With a collision-limit estimate on ωB97M-V//PBE0-D3(BJ), we obtain for the gas-phase reaction SnPhCl3 → SnCl3 + Ph (remark: not checked against measurements) a log10 of the upper limit to the high-pressure-limit rate constant (s⁻¹) at 200 °C of -16.2, a log10 of the upper limit to the high-pressure-limit rate constant (s⁻¹) at 300 °C of -10.0 and a log10 of the upper limit to the high-pressure-limit rate constant (s⁻¹) at 400 °C of -5.6.
With HSE06-D3//r²SCAN+rVV10, we obtain for thiophene adsorbed on bare α-Al2O3(0001) (intact molecule, surface coverage 0.73 nm^-2) (remark: not checked against measurements) a binding energy to the surface (negative if bound) of -1.22 eV.
With r²SCAN+rVV10, we obtain for the reaction CH3* + H* → CH4(g) (recombinative desorption) at two neighbouring top atoms (Si-CH3 and Ge-H) on Si(111) with H termination away from the reaction site (lateral cell area of 1.15 nm²) a transition-state interatomic distance of the C–H bond made in the reaction of 1.36 angstrom, a transition-state interatomic distance of the Si–C bond broken in the reaction of 2.12 angstrom, a transition-state interatomic distance of the Ge–H bond broken in the reaction of 1.99 angstrom and a minimum possible magnitude of the imaginary frequency at the saddle point of 1202 1/cm.
With LAK ΔSCF on r²SCAN geometries, we obtain for the nearest metal to an H on metal at an O vacancy holding one H (charge -1; with two electrons trapped on metals) in amorphous In-Ga-Zn oxide (In:Ga:Zn = 3:1:1) (remark: not checked against measurements; a learned potential made the glass; without the cell's charged background, about 0.2 eV higher per unit of positive charge; most sites may ionize in a larger cell; most sites are probably less stable than at charge +1) a Zn 2p BE shift vs. the defect-free film's Zn mean (average of 5 Zn sites) of 0.02 eV, a Zn 2p BE shift vs. the defect-free film's Zn mean (lowest of 5 Zn sites) of -0.39 eV and a highest Zn 2p core-level shift among 5 Zn sites, relative to the mean Zn 2p binding energy of the defect-free film of 0.86 eV.
Calculations on a single gas-phase pair of neutral Se and Cd atoms (ΔE = E_pair − ΣE_atom, lowest electronic state identified) with scalar-relativistic ωB97M-V (remark: not checked against measurements) yield a pair interaction energy at an interatomic distance of 2.2 Å of -0.615 eV and a pair interaction energy at an interatomic distance of 2.4 Å of -0.783 eV.
Calculations on the gas-phase silylation Si(CH3)3(N(CH3)2) + Si2H6 → CH3Si(CH3)2SiH3 + SiH3N(CH3)2 with ωB97X-D3(BJ) yield an internuclear separation of the reacting Si–N bond in the first reactant of 1.74 angstrom, a BO_Mayer(Si–N) of the reacting bond in reactant 1 of 1.07, a net charge on the Si atom in reactant 1 by Hirshfeld partitioning of 0.41 e, a length of the Si-Si bond of the second reactant that undergoes reaction of 2.33 angstrom, a Mayer bond index of the reacting Si–Si bond of the second reactant of 0.95 and a Hirshfeld partial charge on Si at the reaction site of the second reactant of 0.2 e.
With rev-vdW-DF2 with HSE06 band edges, we obtain for an interstitial Cl atom (Clᵢ) in trigonal tellurium (μ_i = μ_i(pure element) for every species) (remark: an unsure finite-size correction; a lower state may be missing; not converged with the cell's size; not checked against measurements) a ΔH_f (E_F = E_VBM + E_g/2) of 0.36 eV and a ground-state defect charge for E_F − E_V = E_g/2 of 1 e.
Calculations on the reaction Si-H* + MoOCl4 → Si-(MoOCl4·H)* on Si(100)-(2×1), with one H on each dimer atom (1.18 nm² cell) with r²SCAN+rVV10 (remark: this method missed its lab check on barriers) yield a transition-state energy referenced to the reactants at infinite separation of -0.08 eV.
Calculations on the O self-interstitial adjacent to an Al dopant on a Ga site (Oᵢ–Al_Ga) in IGZO (P2/m) (cation-ordered structure, lowest-energy configuration for each charge state) with HSE06 (remark: not checked against measurements) yield a hydrostatic strain-induced shift in formation energy for charge state q = +2 at ΔV/V = -1.5%, with E_F at the valence band maximum of 210 meV, a hydrostatic strain-induced shift in formation energy for charge state q = +2 at ΔV/V = +1.5%, with E_F at the valence band maximum of -208 meV, an E_form(ε_biax = -2%) − E_form(ε_biax = 0), (001) plane, q = +2, E_F = E_V of -103 meV, an E_form(ε_biax = +2%) − E_form(ε_biax = 0), (001) plane, q = +2, E_F = E_V of 76 meV, a strain-induced shift in formation energy for charge state q = +2 with E_F at the valence band maximum, uniaxial stress along [100], ε = -1% of 78 meV and a strain-induced shift in formation energy for charge state q = +2 with E_F at the valence band maximum, uniaxial stress along [100], ε = +1% of -81 meV.
Calculations on the gas-phase dissociation GeCl(NH2)3⁻ → Ge(NH2)3⁻ + Cl with ωB97M-V//ωB97X-D3(BJ) (remark: not checked against measurements) yield an energy of dissociation at 0 K of 2.82 eV.
With ωB97M-V/SMD//B3LYP-D4, we obtain for the first transition state in the aqueous cleavage of the Ti-O bond of TiF3-OTi(OH)3 (a cluster model of TiO2) by HF with H3O⁺ (3 further explicit waters, etchant at 1 mol/L, its parts already together, a path on which the metal first binds the new group; at this point: Ti-F forms and H transfer) a Ti-O WBO (bond to leaving group) of 0.96, an IAO-derived charge of the titanium center of 1.64 e, an IAO charge on the leaving O of -0.68 e and a WBI of the forming Ti–F bond of 0.07.
Calculations on the interface between fcc Cu(111) and FeB-type HfSi(010) (bottom layer named first, 12:2 surface-cell coincidence, residual strain ≤ 2.3%, close-packed rows at 1° to those of the preceding crystal) with r2SCAN (remark: an idealized interface) yield a Bader charge per area on the lower Cu (positive = electron loss) of -2.7 e/nm² and a net Bader charge per area σ_Bader of the upper HfSi of 2.7 e/nm².
Calculations on nitrogen vacancy near the interface of silicon (001) with Si₄O₅N₂ (in a-Si₄O₅N₂ 4.1 Å from interface 1, at a site bound to 3 Si, Fermi energy at the Si valence-band edge, against the isolated N₂ molecule) with r2SCAN (remark: one site in one model; the defect moves or rebonds away from this site; not checked against measurements) yield an E^f (q = -1) of 5.53 eV.
Calculations on the O self-interstitial adjacent to a W dopant on a Hf site (Oᵢ–W_Hf) in HZO (Pc) (polar orthorhombic, layer-by-layer Hf/Zr ordering on (001), defect charge 0, O site (nearest neighbors: 2 Hf at 2.04–2.13 Å, 1 Zr at 2.17 Å)) with r2SCAN (remark: such values missed their lab check) yield an O 1s binding energy shift from the defect-free crystal in the initial-state approximation, for one atom 1.2 Å from the defect centre (lower value of 2 site types at this distance) of 0.25 eV, an initial-state chemical shift of the oxygen 1s binding energy, referenced to the perfect lattice, for the atom with the higher value of 2 distinct kinds lying 1.2 Å from the centre of the defect of 0.35 eV, an initial-state O 1s core-level shift ΔE_B with respect to the perfect crystal for the atom at 2.3 Å from the defect centre of 0.95 eV, an initial-state O 1s core-level shift ΔE_B with respect to the perfect crystal for the atom at 2.6 Å from the defect centre of 0.78 eV, an initial-state O 1s core-level shift ΔE_B with respect to the perfect crystal for the atom at 2.7 Å from the defect centre of 0.48 eV and an O 1s binding energy shift from the defect-free crystal in the initial-state approximation, for one atom 3.0 Å from the defect centre (lower value of 2 site types at this distance) of 0.10 eV.
Calculations on an As dopant on a Zn site (As_Zn) in wurtzite zinc oxide (P6₃mc) (charge +3, atom: O with 1 As at 1.72 Å and 3 Zn at 2.21 to 2.24 Å, 1.7 Å from the defect) with HSE06 ΔSCF on r²SCAN geometries (remark: such values missed their lab check) yield a binding-energy shift of the O 1s photoemission peak from its position in the defect-free material of 3.28 eV.
Calculations on the reaction RuCp2 → C10H9Ru* + H* (by C-H scission, with the H going to the surface's N; RuCp2 = bis(cyclopentadienyl)ruthenium) at a full inhibitor layer of aniline (bound by aniline → C6H6N* + ½ H2; 4.5 per nm²) on bare TiN(100) (1.78 nm² cell) with r²SCAN+rVV10 (remark: not checked against measurements; from a constrained structure, not a true saddle) yield a transition-state energy referenced to the reactants at infinite separation of 4.26 eV and a ΔE_TS = E_TS(with inhibitor) − E_TS(without inhibitor), best site on each surface of 4.03 eV.
With PW6B95-D3(BJ)//ωB97X-D3(BJ), we obtain for the prereaction complex for the addition VOCl₃(g) + N₂H₄(g) → V(NH₂NH)(OH)Cl₃(g) (spin singlet) (remark: not checked against measurements) an enthalpy change from the free reactants at 298 K of -69.5 kJ mol⁻¹.
With ωB97M-V without VV10//ωB97X-D3(BJ), we obtain for gaseous AsH(OMe) (name: hydrido(methoxo)arsenic) a μ of 1.30 D.
Calculations on randomly distributed substitutional P on Si sites in nickel monosilicide (Pnma) (Si-site fraction 6%, overall site fraction 3.1/100) with r²SCAN on PBEsol geometries yield an approx. Ni share of PDOS(E_F) of 80 %, an approx. Si share of PDOS(E_F) of 18 % and an approx. P share of PDOS(E_F) of 2 %.
Calculations on an additional copper atom in the amorphous As₂Se₃ matrix (lowest-energy site per supercell, averaged over supercells) with DD-PBE0 on r²SCAN geometries (remark: not checked against measurements; a learned potential made the glass; the guest binds to a flaw of the glass in some cells) yield an ε(+1/-1) − E_v of 0.96 eV.
Calculations on NO/ε-TaN(101̄1) (N-terminated surface) with RPBE//rev-vdW-DF2 (remark: the same calculation in rev-vdW-DF2 missed its lab check) yield a ΔE_ads (negative for stable adsorption) of -3.59 eV and an E_form (ref. NH₃(g), H₂O(g), H₂(g)) of 0.50 eV.
With ωB97M-V/C-PCM//B3LYP-D4, we obtain for the aqueous oxidation of the Si-Sn bond of SiH3-SnH3 (a cluster model of SiGeSn) by H2O2 (3 further explicit waters, etchant at 1 mol/L, multistep oxidation) (remark: this method missed its lab check; the change with temperature is unreliable) a log10 k (Eyring, per bond, k in s⁻¹, 80 °C, 1 M etchant) of -6.5.
Calculations on an O vacancy with added 2 H near the interface of amorphous Al2O3 on amorphous InGaZnO4 (0.4 Å into the amorphous Al2O3 from interface 2) with HISS (remark: one site in one model; the passivant doesn't stay bonded at the defect; includes a wider rearrangement of the stack; an unsure charge correction; the same calculation in HSE06 missed its lab check) yield a (+4/+2) charge transition level above the a-InGaZnO₄ VBM of 3.39 eV.
With r²SCAN+rVV10, we obtain for an N atom (bonded to 2 C, and to W of the surface) of intact adsorbed 1,2,4-triazole on adsorbate-free W(110) (adsorbed at an areal density of 0.88/nm²) a minimum N–C bond length of 1.37 angstrom, a longest N–C bond of 1.43 angstrom, a N(adsorbate)-W(surface) bond distance of 2.11 angstrom and a height relative to the topmost heavy atom of the surface before adsorption of 2.2 angstrom.
With harmonic transition-state theory on RPBE//rev-vdW-DF2, we obtain for the elementary step *MoCl₄ + *BH₂ → *MoCl₃ + *BH₂Cl on the Mo(321) surface (remark: the barrier may be too low, as DFT didn't follow the whole path; a much lower path may exist; only an estimate, as no saddle converged; a reactant or product has no intact minimum) a log10 of the forward rate constant in s⁻¹ at 200 °C, per site at unit coverages of -6.5, a log10 of the forward rate constant in s⁻¹ at 300 °C, per site at unit coverages of -3.2 and a log10 of the forward rate constant in s⁻¹ at 400 °C, per site at unit coverages of -0.9.
Calculations on gaseous CoCp(N2)⁻ (doublet, anion of: (cyclopentadienyl)(dinitrogen)cobalt) with ωB97X-D3(BJ) yield a min. Co-C distance (centre to ligand) of 2.181 angstrom, a longest Co–C distance from the central atom to a ligand of 2.420 angstrom, a distance from central Co to ligand N of 1.744 angstrom and an angle between the Co–Cp centroid vector and the Co–N bond of 159 deg.
Calculations on the band of the Si-O stretch of OH bonded to Si (mixed with the bend of OH bonded to Si; motion of the slab's own bonds; the higher in wavenumber of 2 such; one mode per cell) at the reacting site after the step O-H* + SiH3(NiPr2) → O-SiH3* + HNiPr2 on amorphous SiO₂ with 4.1 OH/nm² (A_cell = 1.5 nm²) with PBEsol (remark: not checked against measurements; one small patch, and a learned potential made the glass; the product may have lower forms) yield an IR intensity per cell with the field normal to the surface of 2.7 km/mol.
With PBEsol ΔSCF on r²SCAN+rVV10 geometries, we obtain for an F atom (in CHF; bonded to C) of reacted CF2 (split into CHF (with H from the slab, on O) and F (on Hf)) on OH-terminated m-HfO₂(1̄11) (terminal OH: 2.3 nm⁻², bridging OH: 2.3 nm⁻²) (adsorbed at an areal density of 0.76/nm²) (remark: not checked against measurements; other products may be lower; less sure, as electrons probably drifted into a level that the hole pulls down) a ΔBE(F 1s) vs. F bonded to C in CF₂(g) of -2.01 eV.
With LC-ωPBE-D3(BJ)/SMD//B3LYP-D4, we obtain for the aqueous cleavage of the Si-O bond of SiF3-OSiH3 (a cluster model of SiO2) by water (3 further explicit waters, in pure water, an alternative to the lowest path found, associative path) (remark: this method missed its lab check) a ΔG‡(25 °C, largest rise from reactants or any earlier minimum) of 35.2 kJ mol⁻¹.
With r2SCAN, we obtain for heavily Be-doped GaN (P6₃mc) at a doping level of 6.1×10²⁰ cm⁻³ (1.39% of Ga replaced) (neutral dopants in a periodic supercell, undoped r2SCAN lattice parameters, without SOC) (remark: not checked against measurements) a shift of the valence band maximum on doping, referenced to the host atomic cores of 0.051 eV, a spectral weight retained by the valence band edge of 93 %, a Be character of the VBM of 0.3 %, a CBM shift upon doping, with host-core alignment of 0.042 eV, a fraction of spectral weight preserved at the conduction band edge of 100 % and a projection of the CBM state onto Be of 0.2 %.
With DD-PBE0 on HSE06 geometries, we obtain for O on C's site in C (Fd-3m) (charge +1, spin 1/2, about C3v symmetry, nucleus: C with 4 C at 1.54 to 1.55 Å, 2.52 Å from the atom with the most spin, mean of 6 alike) a carbon-13 contact hyperfine coupling of 10.2 MHz, a b(¹³C) (where A∥ = a + 2b) of 1.35 MHz and a net spin within the atom's Voronoi cell of 0.009 electrons.
With ωB97M-V without VV10//ωB97X-D3(BJ), we obtain for gaseous Be(OH)2 (name: dihydroxoberyllium) (remark: not checked against measurements) an isotropic static electronic polarizability of 3.53 Å3.